DFT results

When CaYAu5Ga2 in P4/mmm is calculated with r²SCAN, the field gradient Vzz (Ga) is 1.73 ×10²¹ V/m², the field gradient's asymmetry (Ga) is 0.00, the quadrupole coupling size (Ga) is 7.15 MHz and the highest NQR line (Ga) is 3.58 MHz.
When C15H13Cl3LuN3O in P-1 is calculated with r2SCAN+rVV10, the field gradient Vzz (Lu) is 5.43 ×10²¹ V/m², the field gradient's asymmetry (Lu) is 0.64, the quadrupole coupling size (Lu) is 458 MHz, the highest NQR line (Lu) is 93.9 MHz, the field gradient Vzz (O) is -14.5 ×10²¹ V/m² and the field gradient's asymmetry (O) is 0.63.